First-principles data

crystal; space group; theory; superconducting Tc within the isotropic approximation to Eliashberg theory [K]; experiment
ThCr2Si2-type BaRu2As2; -; isotropic Eliashberg theory in PBEsol; 0.0; -
WC-type MoP; -; isotropic Eliashberg theory in PBEsol; 0.0; -
orthorhombic Tb3As2S; No. 71; isotropic Eliashberg theory in r2SCAN; 0.0; -
hexagonal LuAuGe; No. 186; isotropic Eliashberg theory in PBEsol; 0.0; -
cubic ScBe; No. 221; isotropic Eliashberg theory in PBEsol; 2.3; -
tetragonal RaRu2Sb2; No. 139; isotropic Eliashberg theory in PBEsol; 0.0; -
hexagonal MoTc2PH2; No. 187; isotropic Eliashberg theory in PBEsol; 1.1; -
L12 PdCu3; -; isotropic Eliashberg theory in PBEsol; 0.0; -
tetragonal Mg2HfTl; No. 123; isotropic Eliashberg theory in PBEsol; 0.0; -
tetragonal Cs3Ga8Sn; No. 119; isotropic Eliashberg theory in PBEsol; 3.7; -
tetragonal BaRu2Sb2; No. 139; isotropic Eliashberg theory in PBEsol; 0.0; -
Ti3MoC4; Pm-3m; isotropic Eliashberg theory in PBEsol; 8.0; -
trigonal Hf2O; No. 164; isotropic Eliashberg theory in PBEsol; 0.0; -
trigonal Zr2PH2; No. 164; isotropic Eliashberg theory in PBEsol; 0.2; -
HfMo2; Fd-3m; isotropic Eliashberg theory in PBEsol; 0.0; HfMo2 (hP24 (Ni2Mn type), P63/mmc): superconducting temperature = 0.05 K
tetragonal BaRhIrAs2; No. 119; isotropic Eliashberg theory in PBEsol; 1.2; -